Si(100)-(2×1), with one H on each dimer atom, reaction Si-H* + In(acac)3 → Si-In(acac)2* + Hacac (ligand exchange on a hydrogen-ended surface), 1.18 nm² cell by RPBE//r2SCAN+rVV10 (remark: not checked against measurements; crowded by its periodic images) -> activation barrier (from the adsorbed state) 2.33 eV, transition-state energy (relative to the separated reactants) 2.95 eV, reverse barrier (from the adsorbed products) 1.67 eV, overall barrier (largest rise from any state to a later one, desorption included) 2.95 eV
hydroxylated α-cristobalite SiO₂(101) (single silanols, 4.9 OH/nm²), reaction O-W(NtBu)2(NMe2)* + NH3 → O-W(NtBu)2(NH2)* + HNMe2 (co-reactant's ligand exchange; following O-H* + W(NtBu)2(NMe2)2 → O-W(NtBu)2(NMe2)* + HNMe2; the grafted W is bonded to one O of the surface), 1.63 nm² supercell by rev-vdW-DF2//r2SCAN+rVV10 (remark: r2SCAN+rVV10 missed its lab check on barriers; a higher saddle may lie on the way) -> activation barrier (from the adsorbed state) 0.94 eV, transition-state energy (relative to the separated reactants) 0.25 eV, reverse barrier (from an intermediate) 0.07 eV, overall barrier (largest rise from any state to a later one, desorption included) 1.21 eV
Ge(001)-(2×1) with no spectator adsorbates around the reaction site, reaction Ga(CH3)2* → GaCH3* + CH3* (decomposition of an adsorbed fragment; the group's CH3 moves to a surface Ge atom that is three or more bonds from its site, and its Ga atom bonds to a surface Ge atom that is bonded to its site) at neighbouring atoms of two dimers in one row (Ge-Ga(CH3)2 and Ge-CH3), 2.56 nm² surface cell by HSE06-D3(BJ)//r2SCAN+rVV10 (remark: r2SCAN+rVV10 missed its lab check on barriers; a lower path may exist; the surface rearranged as it relaxed) -> activation barrier 0.65 eV, reverse barrier 1.10 eV